a shorted capacitor of polar (Pca21) Hf0.5Zr0.5O2 (001) between Ti-ended TiN(111) electrodes, 8 cation planes thick, ordered alloy, rock-salt TiN strained to fit the film, abrupt single-domain model, polarization counted from cubic fluorite, with Ta in place of the metal of the electrode's first plane at its top interface, polarized toward the top interface; HSE06 band edges on the r2SCAN+rVV10 line-up (remark: this method missed its lab check); conduction-band offset from the electrode Fermi level (P away from the interface) 1.38 eV; electron Schottky barrier height with polarization pointing toward the interface 1.75 eV; hole Schottky barrier height with polarization pointing away from the interface 4.40 eV; hole Schottky barrier height with polarization pointing toward the interface 4.02 eV